Calculated properties

vacant O site near the interface of SiO$_2$ on Si$_3$N$_4$, 0.4 Å into the amorphous Si3N4 from interface 2, at a site bonded to 2 Si by TASK (remark: one site in one model; a metastable level in HSE06; the glass itself may hold the carrier; the same calculation in HSE06 missed its lab check) => (+2/+1) charge transition level above the a-Si$_3$N$_4$ VBM 0.50 eV